Calculated properties

NbMo2W in Ama2 was studied in vdW-DF3-opt2, where its D(E) averaged from about 0.4 eV below to about 0.4 eV above EF equals 0.756 states/eV per atom and its excess enthalpy over a mechanical mixture of Pm-3n Nb3W and Pm-3n Mo3W equals -27.39 meV atom⁻¹.
YbRu2Si2 in I4/mmm was studied in TPSS, where its D(E) averaged from about 0.4 eV below to about 0.4 eV above EF equals 0.417 states/eV per atom.
rhombohedral ordered Sn0.4Si0.2Ge0.4 in R3m, rhombohedral was studied in optB88-vdW, where its D(E) averaged from about 0.4 eV below to about 0.4 eV above EF equals 0.061 states/eV per atom.
Within rev-vdW-DF2, monoclinic YPb2 in P2_1/m, monoclinic (remark: doubtful) is found to have a D(E) averaged from about 0.4 eV below to about 0.4 eV above EF of 0.590 states/eV per atom.
Within WC, tetragonal Nb4VCrMn6 in I4/mmm, tetragonal is found to have a D(E) averaged from about 0.4 eV below to about 0.4 eV above EF of 0.925 states/eV per atom.
monoclinic Sn5GeSi3C3 in Cm, monoclinic (+2% biaxial strain parallel to (010)) was studied in r²SCAN, where its D(E) averaged from about 0.4 eV below to about 0.4 eV above EF equals 0.102 states/eV per atom, its strain energy Es equals 9.795 meV atom⁻¹ and its mean biaxial stress (tension positive) equals 3.689 GPa.
Within HSE06, monoclinic SrCuAl2Si in C2, monoclinic is found to have a D(E) averaged from about 0.4 eV below to about 0.4 eV above EF of 0.192 states/eV per atom.
Within HSE06, Ta3NbV2N6 in P-6 is found to have a D(E) averaged from about 0.4 eV below to about 0.4 eV above EF of 0.131 states/eV per atom.
Within PBEsol, La3YAl8 in P3m1 is found to have a D(E) averaged from about 0.4 eV below to about 0.4 eV above EF of 0.601 states/eV per atom, a Hill-averaged shear modulus GH of 49.52 GPa, an E_VRH of 121.0 GPa, a C11 of 145.3 GPa, a C12 of 37.27 GPa and a C13 of 43.88 GPa.
δ-tungsten mononitride in P-6m2, hexagonal was studied in SOGGA, where its D(E) averaged from about 0.4 eV below to about 0.4 eV above EF equals 0.495 states/eV per atom.
Within HSE12s, tetragonal NbCr2 in I4_1/amd, tetragonal (remark: doubtful: this method may have relaxed the cell to another structure than the given one) is found to have a D(E) averaged from about 0.4 eV below to about 0.4 eV above EF of 0.659 states/eV per atom and a highest zone-center phonon frequency of the computed cell of 408.5 cm^-1.
hexagonal Ag3Au in P6_3/mmc, hexagonal was studied in r²SCAN+SOC, where its D(E) averaged from about 0.4 eV below to about 0.4 eV above EF equals 0.270 states/eV per atom and its ΔH_mix from the P63/mmc end members Au and Ag equals -55.09 meV atom⁻¹.
Within HSE06+D3(BJ), hexagonal ReMo3Se8 in P-6m2, hexagonal is found to have a D(E) averaged from about 0.4 eV below to about 0.4 eV above EF of 0.188 states/eV per atom, a Hill-averaged shear modulus GH of 50.61 GPa, an E_VRH of 119.8 GPa, a C11 of 179.0 GPa, a C12 of 27.27 GPa and a C13 of 23.45 GPa.
Within MS1, hexagonal Mo2RuAl3 in P6_3/mmc, hexagonal (cell parameters taken from Nb2RuAl3) is found to have a D(E) averaged from about 0.4 eV below to about 0.4 eV above EF of 0.548 states/eV per atom.
Y6InBiO2 in Fm-3m was studied in PBEsol, where its D(E) averaged from about 0.4 eV below to about 0.4 eV above EF equals 0.825 states/eV per atom.
Within PBEsol, monoclinic ZrMg5 in P2/m, monoclinic is found to have a D(E) averaged from about 0.4 eV below to about 0.4 eV above EF of 0.667 states/eV per atom and a highest zone-center phonon frequency of the computed cell of 273.6 cm^-1.
monoclinic CrMo2Rh6Pt3 in C2/m, monoclinic was studied in PBEsol, where its D(E) averaged from about 0.4 eV below to about 0.4 eV above EF equals 1.000 states/eV per atom, its spin polarization ratio near the Fermi energy equals 22.60 %, its Hill-averaged shear modulus GH equals 156.2 GPa, its E_VRH equals 396.3 GPa, its highest zone-center phonon frequency of the computed cell equals 237.0 cm^-1 and its maximum site-projected spin moment equals 2.724 Bohr magnetons.
Within HSE06, orthorhombic EuNiZnAl2 in Fmm2, orthorhombic is found to have a D(E) averaged from about 0.4 eV below to about 0.4 eV above EF of 0.523 states/eV per atom, a spin polarization ratio near the Fermi energy of 4.47 % and a maximum site-projected spin moment of 6.944 Bohr magnetons.
Within PBEsol+SOC, Sc2FeRu in P4/mmm is found to have a D(E) averaged from about 0.4 eV below to about 0.4 eV above EF of 1.162 states/eV per atom, a maximum site-projected spin moment of 1.336 Bohr magnetons and a highest atom-resolved orbital moment mL in absolute value of 0.083 Bohr magnetons.
ε-dititanium nitride in P4_2/mnm, tetragonal was studied in r²SCAN, where its D(E) averaged from about 0.4 eV below to about 0.4 eV above EF equals 0.468 states/eV per atom and its highest zone-center phonon frequency of the computed cell equals 642.2 cm^-1.
orthorhombic Ti3WO8 in Immm, orthorhombic was studied in HSE06, where its D(E) averaged from about 0.4 eV below to about 0.4 eV above EF equals 0.120 states/eV per atom, its spin polarization ratio near the Fermi energy equals 93.98 % and its maximum site-projected spin moment equals 0.803 Bohr magnetons.
Within r²SCAN+SOC, orthorhombic MoRh in Cmmm, orthorhombic is found to have a D(E) averaged from about 0.4 eV below to about 0.4 eV above EF of 0.584 states/eV per atom.
Within WC, monoclinic MnPdNi2 in C2/m, monoclinic is found to have a D(E) averaged from about 0.4 eV below to about 0.4 eV above EF of 1.117 states/eV per atom, a spin polarization ratio near the Fermi energy of 1.82 % and a maximum site-projected spin moment of 3.450 Bohr magnetons.
Within HSE06, triclinic SrAuIn in P-1, triclinic is found to have a D(E) averaged from about 0.4 eV below to about 0.4 eV above EF of 0.441 states/eV per atom.
Ta3NbSb4O4 in P1 was studied in optPBE-vdW, where its D(E) averaged from about 0.4 eV below to about 0.4 eV above EF equals 0.436 states/eV per atom.
Within optB88-vdW, monoclinic Pt4PdAu in P2/m, monoclinic is found to have a D(E) averaged from about 0.4 eV below to about 0.4 eV above EF of 1.330 states/eV per atom.
trigonal TiMo5Al2C4 in P3m1, trigonal (cell parameters taken from TiNb5Al2C4) was studied in HSE06, where its D(E) averaged from about 0.4 eV below to about 0.4 eV above EF equals 0.560 states/eV per atom.
Within r²SCAN+D3(BJ), orthorhombic NbPtMo2Se8 in Pmm2, orthorhombic is found to have a D(E) averaged from about 0.4 eV below to about 0.4 eV above EF of 0.532 states/eV per atom.
Within r²SCAN+SOC, Ir2PbGe in P-6m2 (remark: doubtful) is found to have a D(E) averaged from about 0.4 eV below to about 0.4 eV above EF of 0.450 states/eV per atom.
Within optB88-vdW, rhombohedral Sn3TeSe8 in R-3m, rhombohedral (strained +1.5% in shear between [11-20] and [0001]) is found to have a D(E) averaged from about 0.4 eV below to about 0.4 eV above EF of 0.180 states/eV per atom.
tetragonal Pr2Sn2O5S2 in I4/mmm, tetragonal (cell parameters taken from Pr2Ti2O5S2) was studied in MS0, where its D(E) averaged from about 0.4 eV below to about 0.4 eV above EF equals 0.497 states/eV per atom, its spin polarization ratio near the Fermi energy equals 99.82 % and its maximum site-projected spin moment equals 1.893 Bohr magnetons.
Within r²SCAN+SOC, orthorhombic ordered LaAgZn0.5Hg0.5Ga2 in C222, orthorhombic is found to have a D(E) averaged from about 0.4 eV below to about 0.4 eV above EF of 0.381 states/eV per atom.